First-principles data

a free-standing (100) film of 6 cation layers cut from cubic (Fm-3m) ZrO2, with 2 H2O taken up on each face per 26 Å² cell / r2SCAN+rVV10 (remark: not checked against measurements; the film left that phase as it relaxed, and what it became depends on the search; sensitive to the arrangement of H) / out-of-plane distance between metal-ion layers 1 and 2, numbered from the termination with the higher vacuum level 2.550 Å / out-of-plane distance between metal-ion layers 2 and 3, numbered from the termination with the higher vacuum level 2.547 Å / out-of-plane distance between metal-ion layers 3 and 4, numbered from the termination with the higher vacuum level 2.556 Å / out-of-plane distance between metal-ion layers 4 and 5, numbered from the termination with the higher vacuum level 2.547 Å / out-of-plane distance between metal-ion layers 5 and 6, numbered from the termination with the higher vacuum level 2.550 Å